{"compound": "InP(110) slab, initially bare, with Br surface coverage of 12.2 atoms per square nanometre", "system": "surface area of 1.47 nm² per cell", "method": "r²SCAN+rVV10", "remark": "a rebuilt layer, which a real surface needn't reach; from a provisional projection", "mean Br-In ICOHP for added Br bonded to 1 In [eV]": -5.36, "average Br–In ICOBI of added Br atoms coordinated to 1 In": 0.88}